According to PBEsol, α-O2Te [P4_12_12] (-3.6% uniaxial deformation along [110], cell otherwise fixed) has a static ε_r of 26.7. When unstrained O2Te (P41212) is measured, the static permittivity is 23.4 (single crystal, 298 K).
According to PBE, Al3CuHf2 [Cm] (-3% (001) biaxial strain, out-of-plane dimension fixed) has a density of states within about 0.2 eV of the Fermi energy of 0.364 states/eV per atom.
According to HSE06@PBE, ordered Ge0.25Si0.75O2 [C2/m] (-1% equibiaxial strain in (100)) has a computed minimum direct band gap of 6.134 eV.
According to PW91, ordered Sn0.5Si0.5O2 [Cmmm] (-1.5% (001) biaxial strain, out-of-plane dimension fixed) has a computed band gap of 2.18 eV.
At the LDA level, Laves phase Bi2Rb shows a B_0 of 34 GPa.
At the LAK level, cubic CaCl3K shows an average electron effective mass of 0.47 mₑ.
According to r2SCAN, NiAs-type AsTi [P6_3/mmc] has a density of states within about 0.2 eV of the Fermi energy of 0.755 states/eV per atom and a ⟨v_F⟩ of 3.153 10⁵ m/s.
According to PET-MAD-S 1.6 (machine-learned potential), Ga2InP3 [P3m1] (with the lattice vectors of InGa2As3) has an isotropic shear modulus μ (Hill approximation) of 38.08 GPa, a VRH-averaged elastic modulus E of 88.99 GPa, an elastic constant C11 of 98.33 GPa, an elastic constant C12 of 20.17 GPa, an elastic constant C13 of 13.46 GPa and an elastic constant C33 of 111.9 GPa.
According to PBEsol, Ni2O4Zn [Fd-3m] (ferromagnetic order) has a magnetic moment per atom of 0.28 μB/atom.
At the r2SCAN level, ordered Cs0.5Li1.5S [P-3m1] shows an atomic volume of 32.6 A^3/atom.
At the HSE06@PBE level, spinel MgO4Rh2 (ε_[001] = -1%, uniaxial) (remark: doubtful: the step to a band edge, which was taken from another method's bands, may not hold here) shows a computed minimum direct band gap of 2.925 eV.
At the r2SCAN level, YSc4N5 [Immm] (-0.8% biaxial strain in the (001) plane) shows an atomic volume of 12.0 A^3/atom.